Simulation summary

Task: estimate the r2SCAN+rVV10 result for TlBeBr₃ in C2/m.
Answer: mean Tl Bader volume 31.8 Å³, mean Be Bader volume 2.1 Å³ and mean Br Bader volume 35.4 Å³

Q: What does r2SCAN give for La₂YIn in I4/mmm?
A: The mean La Bader volume is 29.5 Å³, the mean Y Bader volume is 24.9 Å³ and the mean In Bader volume is 41.2 Å³.

Q: What does r2SCAN give for YPd4Ga2Al in R-3m?
A: The mean Y Bader volume is 15.5 Å³, the mean Pd Bader volume is 20.7 Å³, the mean Ga Bader volume is 14.5 Å³ and the mean Al Bader volume is 6.0 Å³.

Task: estimate the r2SCAN result for Ta₄ZnSi in I422.
Answer: mean Ta Bader volume 16.5 Å³, mean Zn Bader volume 14.4 Å³ and mean Si Bader volume 16.9 Å³

Q: What does r2SCAN+rVV10 give for CsYZnCl₆ in P312?
A: The mean Cs Bader volume is 38.9 Å³, the mean Y Bader volume is 13.9 Å³, the mean Zn Bader volume is 10.4 Å³ and the mean Cl Bader volume is 32.9 Å³.

Task: estimate the r2SCAN+rVV10 result for Sn₄BiSb₅ in I4/mmm.
Answer: mean Sn Bader volume 25.9 Å³, mean Bi Bader volume 28.8 Å³ and mean Sb Bader volume 31.7 Å³

Task: estimate the r2SCAN+U result for Ni(VO)₂(PO₄)₂ in P2₁/c.
Answer: mean Ni Bader volume 8.9 Å³, mean V Bader volume 7.2 Å³, mean P Bader volume 2.7 Å³ and mean O Bader volume 14.1 Å³

Q: What does r2SCAN give for TiMn₂Pt₃ in Cmmm?
A: The mean Ti Bader volume is 9.4 Å³, the mean Mn Bader volume is 10.5 Å³ and the mean Pt Bader volume is 19.8 Å³.

Task: estimate the r2SCAN result for Sr2MgAg4Ge3 in P-4m2.
Answer: mean Sr Bader volume 19.6 Å³, mean Mg Bader volume 7.8 Å³, mean Ag Bader volume 25.1 Å³ and mean Ge Bader volume 24.6 Å³

Task: estimate the r2SCAN result for ZrAu₄Al₃ in R-3m.
Answer: mean Zr Bader volume 14.1 Å³, mean Au Bader volume 25.2 Å³ and mean Al Bader volume 7.5 Å³

Task: estimate the r2SCAN+rVV10 result for LiTl₃U₂Se₆ in C2/m.
Answer: mean Li Bader volume 4.4 Å³, mean Tl Bader volume 30.6 Å³, mean U Bader volume 20.8 Å³ and mean Se Bader volume 33.8 Å³

Task: estimate the r2SCAN result for HoCu₄Ag in F-43m.
Answer: mean Ho Bader volume 14.8 Å³, mean Cu Bader volume 13.6 Å³ and mean Ag Bader volume 18.7 Å³

Q: What does r2SCAN+U give for LiMnPO4 in Cmcm?
A: The mean Li Bader volume is 3.2 Å³, the mean Mn Bader volume is 9.8 Å³, the mean P Bader volume is 2.8 Å³ and the mean O Bader volume is 14.3 Å³.

Q: What does r2SCAN+rVV10 give for Cs₆Au₂BrCl₃ in C2/m?
A: The mean Cs Bader volume is 40.1 Å³, the mean Au Bader volume is 50.6 Å³, the mean Br Bader volume is 47.8 Å³ and the mean Cl Bader volume is 39.8 Å³.

Task: estimate the r2SCAN+U result for RaYCuFeO5 in P4mm.
Answer: mean Ra Bader volume 24.8 Å³, mean Y Bader volume 11.9 Å³, mean Cu Bader volume 10.2 Å³, mean Fe Bader volume 8.6 Å³ and mean O Bader volume 12.8 Å³

Q: What does r2SCAN give for MgZrP in P4/nmm?
A: The mean Mg Bader volume is 6.7 Å³, the mean Zr Bader volume is 18.3 Å³ and the mean P Bader volume is 32.3 Å³.

Task: estimate the r2SCAN result for Ra2B2O5 in P-1.
Answer: mean Ra Bader volume 29.2 Å³, mean B Bader volume 1.8 Å³ and mean O Bader volume 17.6 Å³

Task: estimate the r2SCAN result for LaAgZn₂ in Fm-3m.
Answer: mean La Bader volume 21.9 Å³, mean Ag Bader volume 22.8 Å³ and mean Zn Bader volume 19.0 Å³

Task: estimate the r2SCAN+U+rVV10 result for MgCo(OH)2Cl2 in P3m1.
Answer: mean Mg Bader volume 5.2 Å³, mean Co Bader volume 10.2 Å³, mean O Bader volume 15.5 Å³, mean H Bader volume 2.1 Å³ and mean Cl Bader volume 24.6 Å³

Q: What does r2SCAN give for BaPdPtGa₂ in P4/nmm?
A: The mean Ba Bader volume is 24.2 Å³, the mean Pd Bader volume is 21.7 Å³, the mean Pt Bader volume is 27.3 Å³ and the mean Ga Bader volume is 16.0 Å³.

Task: estimate the r2SCAN result for V₂MoCo in P4/mmm.
Answer: mean V Bader volume 10.4 Å³, mean Mo Bader volume 17.2 Å³ and mean Co Bader volume 14.6 Å³

Q: What does r2SCAN+rVV10 give for Tl₅NpS₄ in C2/m?
A: The mean Tl Bader volume is 31.2 Å³, the mean Np Bader volume is 20.6 Å³ and the mean S Bader volume is 27.7 Å³.

Task: estimate the r2SCAN result for Mg₁₇RhZn₁₁ in Cm.
Answer: mean Mg Bader volume 7.6 Å³, mean Rh Bader volume 42.8 Å³ and mean Zn Bader volume 31.7 Å³

Task: estimate the r2SCAN result for LaNiSn in C2/m.
Answer: mean La Bader volume 23.8 Å³, mean Ni Bader volume 17.3 Å³ and mean Sn Bader volume 29.1 Å³